MgZn₂S₃ (Cmc2₁, #36) | r²SCAN | isotropic shear modulus μ (Hill approximation) 29.10 GPa | Young's modulus E in the Hill approximation 76.96 GPa | Poisson's ratio ν_H in the Hill approximation 0.322 | aggregate compressional wave velocity V_P 5.722 km/s | aggregate shear-wave velocity V_S 2.930 km/s | elastic Debye temperature θ_D 357.0 K
Sc₈BiSb₅ (I4̄, #82), As on the Sb site (site 1 of 2), 1 in every 10 substituted | MS2 | density of states N(E) averaged over approximately E_F ± 0.4 eV 0.929 states/eV per atom
Tl₂WBr₆ (I4/m, #87) | GGA-PBEsol (remark: without LO-TO splitting) | highest-frequency Γ mode without LO–TO splitting 216 cm^-1
Sn₄PtS₅Se₅ (Cm, #8), two-dimensional crystal, 2L | rev-vdW-DF2 (remark: doubtful) | ionization energy 6.11 eV
MgZnGa (C2/m, #12), neutral Ga vacancy, supercell of 24 atoms | r²SCAN (remark: doubtful: a label or description may not fit the structure that was computed) | density of states N(E) averaged over approximately E_F ± 0.4 eV 0.283 states/eV per atom
SrAg₂GaS₄ (I4̄2m, #121), (100) surface, 16.8 Å thick film | r²SCAN (remark: doubtful: the cells may differ in a second way, such as a distortion that only some of them made, so their differences needn't come from the stated change) | density of states N(E) averaged over approximately E_F ± 0.2 eV 0.374 states/eV per atom
La2Bi2O4I3Br (I4mm) | HSE06+D3 | 50th-percentile optical transition energy 7.036 eV | E_mix (ref. LaBiO₂I₂ and LaBiO₂Br₂, both P4mm) 9.954 meV atom⁻¹
AlNbO₄ (C2/c, #15) | LDA (remark: doubtful: it includes the strain energy of another functional's geometry) | ΔE_f -3.19 eV per atom